crystal; symmetry; system; functional; remark; IP [eV]
monoclinic HoNa₃Cl₆; P2₁/c; (101̄) surface, outermost layer Cl, subsurface Cl and Cl, from the bulk band edges; hybrid DFT (HSE06); 4f levels left out; 8.79
hexagonal lithium phosphide; P6₃/mmc; (0001) surface, outermost layer Li, subsurface LiP, from the bulk band edges; hybrid DFT (HSE06); -; 3.30
rhombohedral cesium hexafluoroaurate; R3̄; (112̄0) surface, outermost layer F, subsurface F and F, from the bulk band edges; hybrid DFT (HSE06); -; 10.52
PdF2; Pa-3; (100) surface, ending in F over Pd, from the bulk band edges; DFT (r2SCAN); -; 6.50
β-LaSc3(BO3)4; R32; (11-23) surface, ending in O over half a plane of O, La, half a plane of B, half a plane of O, half a plane of O, BO, half a plane of Sc and O, from the bulk band edges; hybrid DFT (HSE06); -; 7.53
WTeO6; R-3; (01-12) surface, ending in half a plane of O over 2 O and WTe, from the bulk band edges; DFT (r2SCAN); -; 8.68
GeB3; Imma; (110) surface, ending in B over 2 B, from the bulk band edges; DFT (r2SCAN); -; 4.98
BiGeTe3; P-31m; (10-12) surface, ending in Te over BiGe, Te, Te and Te, from the bulk band edges; r²SCAN+rVV10; -; 4.94